HSEsol predicts that a neutral $\mathrm{Va_{F}}$ center (1-fold site) in Rb$_{4}$GaVF$_{12}$ (P$\bar{3}$m1) (simulation box of 36 atoms) has a calculated occupied-unoccupied gap of 0.363 eV, a total magnetic moment per cell of 1 μ_B and a maximum local spin moment of 0.729 μ_B. LDA predicts that ordered Ba$_{0.5}$Sr$_{0.5}$Ga$_{2}$Te$_{4}$ (C2) has a calculated occupied-unoccupied gap of 0.123 eV. LDA gives P substituting for O (site 1 of 2) in NaO (P31m) (1 in 18) a calculated occupied-unoccupied gap of 0.000 eV. PBEsol predicts that a neutral $\mathrm{v_{Te}}$ center in Sn$_{3}$SeTe$_{2}$ (P$\bar{3}$m1) (simulation box of 24 atoms) has a calculated occupied-unoccupied gap of 0.000 eV. PBE predicts that InGaAlSb$_{3}$ (P3m1) has a calculated occupied-unoccupied gap of 0.000 eV. HSE06@PBE predicts that a $\mathrm{N_{O}}$ center in Mg$_{2}$ZrO$_{4}$ (I$\bar{4}$2d) (x_N = 12.5%) has a calculated occupied-unoccupied gap of 2.553 eV, a total magnetic moment per cell of 1 μ_B and a maximum local spin moment of 0.271 μ_B. rSCAN gives a $\mathrm{S_{P}}$ center (next to 3 Al and 1 P) in ordered Ga$_{0.5}$Al$_{0.5}$P (R3m) (1 in every 14 substituted) a calculated occupied-unoccupied gap of 0.137 eV. LDA gives a $\mathrm{Ge_{Ga}}$ center (site 5 of 6) in ordered In$_{0.25}$Ga$_{0.75}$Te$_{0.25}$Se$_{0.75}$ (P1) (1 in every 12 substituted) a calculated occupied-unoccupied gap of 0.000 eV. PBE+D3 gives a $\mathrm{Cd_{Al}}$ center (site 1 of 2) in Ga$_{2}$AlSb$_{3}$ (P3m1) (1 in every 6 substituted) a calculated occupied-unoccupied gap of 0.000 eV. PBEsol gives Ga substituting for Ge (site 2 of 2) in GeSi7 (Pm) (1 in 4) a calculated occupied-unoccupied gap of 0.000 eV. PBE0 predicts that a $\mathrm{Sb_{Zr}}$ center in zirconium silicate (ZrSiO$_{4}$) (Imm2) (with 12.5% antimony and -1.5% equibiaxial strain parallel to (110) in the ordered crystal's frame) has a calculated occupied-unoccupied gap of 2.735 eV, a total magnetic moment per cell of 1 μ_B and a maximum local spin moment of 0.202 μ_B. PBE predicts that a neutral $\mathrm{v_{Sn}}$ center in ordered Sn$_{0.25}$Ge$_{0.75}$ (P6$_{3}$mc) (simulation box of 32 atoms) has a calculated occupied-unoccupied gap of 0.000 eV.